Calculated properties

Crystal & Space group & Case & Method & Remark & Result \\
\hline
a-In–Ga–Zn–O with cation ratio In:Ga:Zn = 2:1:2 & - & O atom (neighbours Zn at 1.93 Å (which has 4 O), Zn at 1.98 Å (4 O), Zn at 2.00 Å (4 O), In at 2.11 Å (5 O); 2.29 Å from the defect) at an O vacancy (charge +2; the missing O was bonded to 1 Ga and 3 Zn; nearest metals Ga at 1.8 Å, Zn at 2.0 Å, Zn at 2.2 Å, Zn at 2.7 Å and In at 3.6 Å) & r2SCAN ΔSCF & not checked against measurements; a learned potential made the glass; without the cell's charged background, about 0.2 eV higher per unit of positive charge & O 1s XPS binding energy shift vs. the mean over O atoms in the defect-free film 0.35 eV \\
low-density a-InGaZnO4 (ρ = 5.24 g/cm³) & - & O atom (neighbours Zn at 1.92 Å (which has 3 O), In at 2.14 Å (5 O), Zn at 2.25 Å (4 O), In at 2.37 Å (3 O); 2.11 Å from the defect) at an O vacancy holding one H (charge -1; as H on metal; the missing O was bonded to 1 In, 1 Ga and 1 Zn; nearest metals Zn at 1.6 Å, Ga at 2.1 Å, In at 2.7 Å, In at 3.6 Å and In at 3.7 Å) & LAK ΔSCF on r2SCAN geometries & not checked against measurements; a learned potential made the glass; metals trap two of the electrons, and in HSE06 such forms are almost never as stable as charge +1; includes a lasting rearrangement of the glass; without the cell's charged background, about 0.2 eV higher per unit of positive charge & O 1s XPS binding energy shift vs. the mean over O atoms in the defect-free film -0.20 eV \\
a-Al2O3-coated a-InGaZn4O7 & - & O atom (bonded to 2 Al at 1.83 to 2.03 Å and 2 Zn at 1.96 to 2.00 Å; bonded to the added Al; 0.6 Å into the amorphous InGaZn4O7 from the interface) at Al on Zn's site with added H (charge +2; 2.2 Å into the amorphous InGaZn4O7 from the interface) in a stack & r2SCAN ΔSCF on HSE06 geometries & atoms' shifts narrowly missed their lab check; one small model of the interface; includes a wider rearrangement of the stack & oxygen 1s binding energy minus its average over the interior of the amorphous InGaZn4O7 lacking the defect 1.34 eV \\
HfO2 on (001)-oriented Si & - & O atom (bonded to 2 Si at 1.72 to 1.74 Å and 1 Hf at 2.24 Å; at the interface) in a stack & PBEsol ΔSCF on HSE06 geometries & atoms' shifts narrowly missed their lab check; one small model of the interface & EB − ⟨EB⟩ for O 1s (average taken inside the amorphous HfO2) 1.64 eV; initial-state shift ΔEB of the O 1s level relative to its mean in the interior of the amorphous HfO2 1.63 eV; screening contribution to the O 1s binding energy shift relative to the average in the amorphous HfO2 interior 0.01 eV \\
a-In–Ga–Zn–O with cation ratio In:Ga:Zn = 3:1:1 & - & O atom (neighbours Ga at 1.85 Å (which has 4 O), In at 2.09 Å (6 O), In at 2.10 Å (6 O)), melt-quench model no. 1, without defects & LAK ΔSCF on r2SCAN geometries & not checked against measurements; a learned potential made the glass & O 1s XPS binding energy shift vs. the mean over O atoms in the defect-free film -0.32 eV \\
model structure 2 for the SiO2-on-Si(110) system & - & O atom (bonded to 2 Si at 1.61 to 1.62 Å with an angle of 122°; 3.3 Å from the defect's centre; 0.5 Å into the amorphous SiO2 from the interface) at a Si dangling bond (backed by three Si, a centre of the Pb family) (charge 0; spin moment 1 μB; 2.2 Å into the Si from the interface) in a stack & HSE06 ΔSCF & atoms' shifts narrowly missed their lab check; one small model of the interface; the mean of any spin-split line & O 1s chemical shift relative to the same atom in the absence of the defect -0.02 eV \\
monoclinic HfO2(010) between TiN(001) electrodes with 3.7 more O per nm² & - & added O atom (bonded to 6 Ti at 2.17 to 2.22 Å; 4.2 Å into the electrode from the electrode's outer plane) at O on N's site (4.2 Å into the electrode from the electrode's outer plane) in a stack & LAK ΔSCF on r2SCAN geometries & atoms' shifts narrowly missed their lab check; one small model of the interface; the shift's zero is unsure by a few tenths of an eV; includes this model's interface dipole & BE(O 1s) − mean BE(O 1s in defect-free monoclinic HfO2(010), 3–5.5 Å from the metal) 0.49 eV \\
(101) surface of α-cristobalite SiO2 with a single-silanol density of 4.9 nm⁻² & - & O atom (in Cl3H3HfO4Ta; bonded to H and Ta) of the adsorbed product of the step Ta-O-H* + HfCl4 → Ta-O-HfCl3* + HCl (earlier: TaCl5 binds at O-H and loses Cl as HCl, then H2O replaces the grafted group's Cl with OH, releasing HCl (four times)), θ = 0.61 nm⁻² & r2SCAN ΔSCF on r2SCAN+rVV10 geometries & not checked against measurements; the product may have lower forms & O 1s XPS peak shift in binding energy, referenced to O with 2 bonded H neighbours in H2O vapour -1.37 eV; O 1s XPS shift due to initial-state effects, relative to O with 2 bonded H neighbors in H2O vapor 1.30 eV; screening contribution to the O 1s binding energy shift with respect to O bound to 2 H atoms in gaseous H2O -2.67 eV \\
4H-SiC & P63mc & interstitial F next to interstitial O, 4H polytype, charge +1, on the C site with 4 Si at 1.88 to 1.90 Å, atom: O with 1 C at 1.40 Å and 2 Si at 1.74 to 1.86 Å, part of the defect & r2SCAN ΔSCF & such values missed their lab check & ΔEB(O 1s) relative to O_C (q = +2) 0.00 eV; initial-state O 1s binding-energy shift with respect to the O_C defect with charge +2 -0.94 eV; core-hole screening contribution to the O 1s binding-energy shift with respect to substitutional O_C with charge +2 0.94 eV \\
a-In–Ga–Zn–O with cation ratio In:Ga:Zn = 2:2:1 & - & O atom (neighbours Ga at 1.84 Å (which has 4 O), Zn at 1.92 Å (4 O), In at 2.20 Å (6 O)), melt-quench model no. 7, without defects & HSE06 ΔSCF on r2SCAN geometries & not checked against measurements; a learned potential made the glass & O 1s XPS binding energy shift vs. the mean over O atoms in the defect-free film -0.32 eV \\
Al2O3 on (0001)-oriented GaN & - & O atom (bonded to 3 Al at 1.73 to 1.89 Å; 2.2 Å from the defect's centre; 3.0 Å into the amorphous Al2O3 from the interface at the Ga face (0001) of GaN) at an O vacancy (charge 0; 3.6 Å into the amorphous Al2O3 from the interface at the Ga face (0001) of GaN) in a stack & r2SCAN ΔSCF on HSE06 geometries & atoms' shifts narrowly missed their lab check; one small model of the interface; the glass has partly ordered & oxygen 1s binding energy minus its average over the interior of the amorphous Al2O3 lacking the defect -0.71 eV \\
a-SiO2 on monolayer MoS2 & - & O atom (bonded to 1 S at 1.57 Å and 1 Si at 1.69 Å with an angle of 148°; 0.0 Å from the defect's centre; 0.3 Å into the amorphous SiO2 from the interface) at an O dangling bond (backed by one Si) (charge +1; 0.3 Å into the amorphous SiO2 from the interface) in a stack & HSE06 ΔSCF on HSE06+D3(BJ) geometries & atoms' shifts narrowly missed their lab check; one small model of the interface; atoms move off their sites & O 1s chemical shift relative to the same atom in the absence of the defect 1.22 eV \\
Mo(110), with half a layer of O in threefold hollows (2×1) & - & O atom (bonded to N, and to Mo of the surface) of intact adsorbed NO, coverage 0.89 per nm² & r2SCAN ΔSCF on r2SCAN+rVV10 geometries & not checked against measurements; a bond of the surface opens & O 1s binding energy shift relative to O bonded to 2 H in gas-phase H2O, with the work function of the adsorbate-free surface added -3.88 eV; initial-state (IS) shift of the O 1s core-electron binding energy from that of O attached to 2 H in gaseous H2O, corrected by adding the adsorbate-free surface's work function 1.96 eV; final-state (FS) term of the O 1s CLS (ref. O bound to 2 H in H2O gas, adsorbate-free surface WF added) -5.84 eV \\
α-Al2O3 & - & O–O complex (O_i–O_i), charge -2, atom: O with 1 O at 1.42 Å and 2 Al at 1.81 Å, part of the defect & PBEsol ΔSCF on r2SCAN geometries & such values missed their lab check & O 1s BE shift vs. pristine crystal 1.06 eV \\
amorphous Al2O3 on amorphous InGaZnO4 & - & O atom (bonded to 3 Al at 1.73 to 1.93 Å; 2.2 Å from the defect's centre; 2.3 Å into the amorphous Al2O3 from the interface) at an O vacancy (charge +2; 0.4 Å into the amorphous Al2O3 from the interface) in a stack & HSE06 ΔSCF & atoms' shifts narrowly missed their lab check; one small model of the interface; includes a wider rearrangement of the stack; atoms move off their sites; the band offset between the layers probably has the wrong sign & oxygen 1s binding energy minus its average over the interior of the amorphous InGaZnO4 lacking the defect 1.17 eV \\
a-Al2O3-coated a-SiO2 & - & mean line of the regular O atoms inside the amorphous SiO2 in a stack & PBEsol ΔSCF on HSE06 geometries & one small model of the interface; includes this model's interface dipole & EB − ⟨EB⟩ for O 1s (average taken inside the amorphous Al2O3) 0.68 eV \\